DFT results

hexagonal UCrB₄ (#191) / PBE / net magnetization 0.17 μB per atom
tetragonal HfTiCu (#107) / r2SCAN+rVV10 / net magnetization 0.00 μB per atom
monoclinic PtP₂O₇ (#14) / r2SCAN / net magnetization 0.00 μB per atom
rhombohedral BaSnTe₂ (#166) / PBEsol / net magnetization 0.00 μB per atom
ZnThTeO6 (P-31c) / HSE06 / net magnetization 0.00 μB per atom
orthorhombic LiCaSb (#62) / HSE06+D3 / net magnetization 0.00 μB per atom
pyrite-type IrS₂ / r2SCAN (remark: the magnetic order is undecided) / net magnetization 0.22 μB per atom
trigonal AlS (#164) / r2SCAN+rVV10 / net magnetization 0.00 μB per atom
Y2Sc2Si2C (I4/mmm) / r2SCAN / net magnetization 0.00 μB per atom
rhombohedral TaSi₂P₂ (#160) / r2SCAN (remark: the magnetic order is undecided) / net magnetization 0.00 μB per atom
tetragonal Sr₂NiH₆ (#139) / r2SCAN / net magnetization 0.00 μB per atom
hexagonal Mg₃O (#194) / PBE / net magnetization 0.00 μB per atom
rhombohedral BaHgF₄ (#166) / r2SCAN / net magnetization 0.00 μB per atom
KTa(PO4)2 (C2/c) / r2SCAN / net magnetization 0.00 μB per atom
tetragonal Ba₃WO₃N₂ (#108) / r2SCAN+rVV10 / net magnetization 0.00 μB per atom
Cs3LaF6 (R-3) / r2SCAN / net magnetization 0.00 μB per atom